DFT results

C<sub>8</sub>H<sub>16</sub>Mn<sub>3</sub>N<sub>6</sub>O<sub>16</sub> (No. 2) by r2SCAN+U+rVV10 -> average partial charge on manganese by Bader partitioning 1.60 e, average partial charge on carbon by Bader partitioning 1.40 e, average partial charge on oxygen by Bader partitioning -1.29 e, average partial charge on nitrogen by Bader partitioning -0.95 e, average partial charge on hydrogen by Bader partitioning 0.64 e
Sr<sub>2</sub>Pd<sub>5</sub>Cu<sub>5</sub> (No. 47) by r2SCAN -> E<sub>f</sub> -0.37 eV/atom
Ca<sub>2</sub>Mg<sub>5</sub>Ag<sub>5</sub> (No. 47) by r2SCAN -> K<sub>0</sub> 50 GPa
Ba2Pd6SnGe (C2/m) by r2SCAN -> plasma frequency 3.34 eV, root mean square (RMS) electron velocity on the Fermi surface 4.80 ×10⁵ m/s, figure of merit ρ<sub>0λ</sub> 22.8 ×10⁻¹⁶ Ω m², lowest free-carrier plasma energy 3.32 eV, Drude plasma energy (maximum over directions) 3.37 eV, ρλ product along the best axis 20.7 ×10⁻¹⁶ Ω m²
Sc<sub>3</sub>Zr<sub>2</sub> (No. 15) by r2SCAN -> elastic constant C<sub>11</sub> 125 GPa, elastic constant C<sub>12</sub> 41.4 GPa, elastic constant C<sub>13</sub> 43.8 GPa, elastic constant C<sub>22</sub> 126 GPa, elastic constant C<sub>23</sub> 44.5 GPa, elastic constant C<sub>33</sub> 126 GPa
Zr4N (Pm-3m) by r2SCAN -> Zr 4d orbital occupancy per atom 2.9, normalized first moment of the occupied Zr 4d projected density of states about E<sub>F</sub> -1.49 eV, N 2p orbital occupancy per atom 4.1, normalized first moment of the occupied N 2p projected density of states about E<sub>F</sub> -4.42 eV
Y<sub>5</sub>SiS<sub>5</sub> (No. 12) by r2SCAN -> plasma frequency 2.85 eV, root mean square (RMS) electron velocity on the Fermi surface 6.28 ×10⁵ m/s, figure of merit ρ<sub>0λ</sub> 38.6 ×10⁻¹⁶ Ω m², lowest free-carrier plasma energy 2.56 eV, Drude plasma energy (maximum over directions) 3.32 eV, ρλ product along the best axis 29.5 ×10⁻¹⁶ Ω m²
Ag3(AsF6)Br2 (C2/m) by r2SCAN with spin–orbit coupling -> valence-band spin-splitting energy 0.00 meV, linear spin-splitting coefficient for holes 0.00 eV Å, conduction-band spin splitting Δ<sub>c</sub> 0.00 meV, conduction-band spin-splitting coefficient α 0.00 eV Å
Sr6PdPt (R-3) by r2SCAN -> interband ε<sub>2</sub> at 0.5 eV 50, interband ε<sub>2</sub> at 0.75 eV 32, interband ε<sub>2</sub> at 1 eV 26, interband ε<sub>2</sub> at 1.25 eV 21, interband ε<sub>2</sub> at 1.5 eV 15, interband ε<sub>2</sub> at 2 eV 6.2
K<sub>4</sub>HI<sub>2</sub>Cl (No. 10) by r2SCAN with spin–orbit coupling -> valence-band spin-splitting energy 0.00 meV, linear spin-splitting coefficient for holes 0.00 eV Å, conduction-band spin splitting Δ<sub>c</sub> 0.00 meV, conduction-band spin-splitting coefficient α 0.00 eV Å
C<sub>13</sub>H<sub>15</sub>N<sub>3</sub>S (No. 9) by r2SCAN+rVV10 -> mean Bader basin volume V<sub>Bader</sub> of C 10.1 Å³, mean Bader basin volume V<sub>Bader</sub> of H 6.3 Å³, mean Bader basin volume V<sub>Bader</sub> of N 12.5 Å³, mean Bader basin volume V<sub>Bader</sub> of S 25.9 Å³
MgIn<sub>4</sub>Sn<sub>3</sub> (No. 71) by r2SCAN -> Sn 5p orbital occupancy per atom 2.4, normalized first moment of the occupied Sn 5p projected density of states about E<sub>F</sub> -2.89 eV
CrIrBe4 (F-43m), 193Ir Mössbauer spectrum by r2SCAN -> δ<sub>IS</sub> (Ir, rel. to Ir metal) 0.19 mm/s, ΔE<sub>Q</sub>(Ir) 0.00 mm/s
NaHgScCl<sub>6</sub> (No. 163) by r2SCAN+rVV10 -> E<sub>f</sub> -1.86 eV/atom
La<sub>2</sub>PtZn<sub>5</sub> (No. 63) by r2SCAN -> La 5d orbital occupancy per atom 2.7, normalized first moment of the occupied La 5d projected density of states about E<sub>F</sub> -2.26 eV, La 4f orbital occupancy per atom 0.2, normalized first moment of the occupied La 4f projected density of states about E<sub>F</sub> -1.64 eV, Pt 5d orbital occupancy per atom 9.1, normalized first moment of the occupied Pt 5d projected density of states about E<sub>F</sub> -3.16 eV
Ca<sub>2</sub>Cu<sub>4</sub>SnGe<sub>3</sub> (No. 115) by r2SCAN -> Ge 4s orbital occupancy per atom 1.6, normalized first moment of the occupied Ge 4s projected density of states about E<sub>F</sub> -8.63 eV, Ge 4p orbital occupancy per atom 3.5, normalized first moment of the occupied Ge 4p projected density of states about E<sub>F</sub> -2.92 eV